Ti3CN2 (No. 139) | PBEsol (remark: without LO-TO splitting) | highest zone-center phonon frequency: 635 cm-1
HgZn4S3Te2 (No. 44) | PBEsol (remark: without LO-TO splitting) | highest zone-center phonon frequency: 289 cm-1
KLuO2 (P63/mmc) | r2SCAN (remark: without LO-TO splitting) | highest zone-center phonon frequency: 511 cm-1
Rb3ClBr2 (No. 164) | r2SCAN (remark: without LO-TO splitting) | highest zone-center phonon frequency: 136 cm-1